Crystal & Space group & System & Method & Remark & Result \\
\hline
a-In–Ga–Zn–O with cation ratio In:Ga:Zn = 2:3:1 & - & O atom (neighbours In at 2.02 Å (which has 4 O), In at 2.08 Å (6 O), In at 2.18 Å (6 O)), quenched structure 4, no defects, broadening of 1 eV, energy axis shifted so the ZnO peak matches experiment & r2SCAN with a full core hole & not checked against measurements; a learned potential made the glass & O K-edge XAS peak cross-section (1st of 4 peaks) 1.04 Mb; O K-edge absorption cross section at the 2nd of 4 peaks 0.74 Mb; σ$_{peak}$ (O K-edge XAS, peak 3 of 4) 0.51 Mb; O K-edge XAS peak cross-section (peak 4 of 4) 0.48 Mb \\
Nb4N3 & I4/mmm & In migration by the interstitial mechanism & r2SCAN & - & net Bader charge of the In atom in the transition state -0.62 e; transition-state indium magnetic moment 0 Bohr magnetons; saddle-point relaxation volume 28.6 Å³; closest In-Nb contact in the saddle-point configuration 2.46 angstrom; closest In-N contact in the saddle-point configuration 2.95 angstrom \\
single Cu atom adsorbed on the Ag(111) surface at a biaxial tensile strain of 3% & - & - & transition-state theory on RPBE with r2SCAN+rVV10's prefactor & not checked against measurements; only a scale, as the barrier is under 3 kT & per-path rate constant for hopping in the lowest-barrier direction at 25 °C 1.3e+11 s⁻¹; per-path rate constant for hopping in the lowest-barrier direction at 100 °C 2.3e+11 s⁻¹; per-path rate constant for hopping in the lowest-barrier direction at 250 °C 4.3e+11 s⁻¹; per-path rate constant for hopping in the lowest-barrier direction at 400 °C 6.2e+11 s⁻¹ \\
CdTe & - & $\mathrm{Ag_{Cd}}$-$\mathrm{P_{Te}}$, charge +2, atom: Te with 1 P at 2.58 Å and 3 Cd at 2.86 to 2.96 Å, 2.6 Å from the defect & r2SCAN & - & QTAIM atomic charge of Te in the ground state -0.32 e; shift in the QTAIM atomic charge of Te from its value in the defect-free crystal 0.28 e \\
Ge–Si bond cleavage in GeH(OH)$_{2}$-SiH$_{3}$ (SiGe cluster model) by OH⁻ and N(CH$_{3}$)$_{4}$⁺ in aqueous solution & - & associative mechanism, 3 additional explicit waters, preformed etchant complex at 1 mol/L & r2SCAN-D4/SMD//B3LYP-D4 & this method missed its lab check; the change with temperature is unreliable; ωB97M-V's barriers for Ge and SiGe are far above those from measured etch rates & log₁₀(k$_{TST}$/s⁻¹) per bond (80 °C, [preassociated etchant] = 1 M) 0.3 \\
amorphous In-Ga-Zn oxide (In:Ga:Zn = 10:1:1) & - & random atom, defect-free & HSE06 ΔSCF on r2SCAN geometries & not checked against measurements; a learned potential made the glass & mean shift in Ga 2p core-electron binding energy (ΔCEBE) across 14 sites, measured from the gallium average in the defect-free film 0.02 eV; lowest Ga 2p core-level shift among 14 sites, relative to the mean Ga 2p binding energy of the defect-free film -0.34 eV; XPS binding-energy shift of Ga 2p from the gallium average in the defect-free film (highest value among 14 sites) 0.46 eV; intersite spread in the chemical shift of the Ga 2p photoelectron binding energy (1σ, 14 sites) 0.20 eV; average Ga 2p chemical shift for gallium bonded to 4 O (9 sites, relative to the mean gallium binding energy in the defect-free film) 0.03 eV; average Ga 2p chemical shift for gallium bonded to 5 O (5 sites, relative to the mean gallium binding energy in the defect-free film) 0.00 eV \\
an As dangling bond (backed by three Ga) with O in place of the As near the interface of HfO2 on GaAs(110) & - & 1.1 Å into the GaAs from interface 2, the lower (110) face of GaAs against HfO2 & HSE06 & one site in one model; a metastable level; includes a wider rearrangement of the stack; the carrier is trapped on other atoms nearby; this method missed its lab check & ε(0/-1) − E$_{VBM}$, GaAs 0.97 eV \\
a-Ga-Zn-O (cation ratio Ga:Zn = 2:1) & - & O atom (bonded to 2 Ga and 1 Zn; 3.67 Å from the defect) at interstitial H (charge -1; as H on metal; nearest metals Ga at 1.5 Å, Ga at 2.6 Å, Ga at 2.8 Å, Ga at 3.1 Å and Zn at 3.1 Å) & r2SCAN & not checked against measurements; a learned potential made the glass; usually not the lowest form at this charge; includes a lasting rearrangement of the glass; without the cell's charged background, about 0.2 eV higher per unit of positive charge; with the core hole its sign may differ & initial-state chemical shift of the O 1s binding energy from its mean in the defect-free film -0.27 eV; initial-state O 1s core-level binding energy shift relative to the same atom in the defect-free structure -0.03 eV \\
SrTiO$_{3}$ (perovskite, 8 f.u. cell, 4 Na in place of Sr, 4 Ta in place of Ti) & - & single quasirandom supercell with P1 symmetry at zero stress, pseudocubic axes a, b, c from shortest to longest & PBEsol & not checked against measurements & lattice constant a 3.882 angstrom; unit-cell dimension b 3.908 angstrom; lattice parameter c 3.935 angstrom; cell volume per formula unit 59.70 Å³ \\
SiH$_{3}$ on Si-terminated tetragonal WSi$_{2}$(112) with 16.9 preadsorbed F atoms per nm² & - & 1.24 nm² of surface per periodic cell & r2SCAN+rVV10//rev-vdW-DF2 & the same calculation in rev-vdW-DF2 missed its lab check on clean surfaces; the surface itself rearranges; the layer rearranges into a higher form than its reference, and a lower one may exist; the layer has a lower arrangement that the search missed; may include a further rebuilding of the surface & formation energy w.r.t. SiH$_{4}$(g) + H$_{2}$(g) 0.26 eV \\
dissociation of adsorbed HCOOH into adsorbed COOH and H on Cl-precovered Rh(211) (5.6 Cl atoms per nm²) & - & 1.07 nm² of surface per periodic cell & RPBE//rev-vdW-DF2 & the layer rearranges into a higher form than its reference, and a lower one may exist; the barrier may be too high, as the path starts above the reactants' lowest state & reverse reaction barrier with respect to separately adsorbed products 0.57 eV \\
CHNH$_{2}$* → NH$_{2}$* + CH* on Al-terminated Ni$_{2}$Al$_{3}$(10-11) & - & - & optB88-vdW//rev-vdW-DF2 & not checked against measurements & reaction energy with each species adsorbed separately -2.09 eV \\
beta-Ga$_{2}$O$_{3}$ & C2/m, no. 12 & point defect $\mathrm{O_{i}}$, N↑ − N↓ equivalent to 1 μB at q = -1 and 0 μB at q = -2, higher-lying local minimum at q = -2 & r2SCAN & one charge is never the lowest (negative U); a lower electronic state was found; the carrier changes its orbital on the way; the host also self-traps holes; from an extrapolated curve; such barriers missed their lab check, and real ones can be far lower & classical hole-capture energy barrier from the crossing of the configuration-coordinate curves, initial charge -2 0.08 eV \\
HF on Al/Cu-terminated η2-CuAl(001) (axis setting b < c < a) & - & - & rev-vdW-DF2 & - & adsorption-induced change in zero-point energy 0.01 eV; q$_{Bader}$(ads) -0.23 e; ΔΦ$_{ads}$ at an area of 1.23 nm² per adsorbate 0.03 eV; highest harmonic vibrational frequency of the adsorbate 2568 1/cm \\
a-In–Ga–Zn–O with cation ratio In:Ga:Zn = 4:2:3 & - & O atom (neighbours Ga at 1.88 Å (which has 4 O), Ga at 1.97 Å (2 O), In at 2.12 Å (5 O), Zn at 2.31 Å (4 O); 2.64 Å from the defect) at an O vacancy holding one H (charge 0; as H on metal; the missing O was bonded to 1 In, 1 Ga and 1 Zn; nearest metals Ga at 2.1 Å, Zn at 2.2 Å, In at 2.5 Å, Zn at 3.0 Å and Zn at 3.5 Å) & HSE06 on r2SCAN geometries & not checked against measurements; a learned potential made the glass; it may ionize in a larger cell; this form is never the stable one in HSE06 & isotropic hyperfine interaction constant of the ¹⁷O nucleus -36.8 MHz; smallest-magnitude ¹⁷O A-tensor principal component -27.2 MHz; intermediate-magnitude principal value of the ¹⁷O hyperfine tensor -27.6 MHz; largest-magnitude ¹⁷O A-tensor principal component -55.7 MHz \\
a-In–Ga–Zn–O with cation ratio In:Ga:Zn = 4:1:1 & - & O atom (bonded to 3 In at 2.04 to 2.18 Å), defect-free quenched configuration #6 & r2SCAN & such values missed their lab check; a learned potential made the glass & ¹⁷O quadrupole coupling C_Q (eQV_zz/h) 5.78 MHz; electric field gradient asymmetry parameter 0.27 \\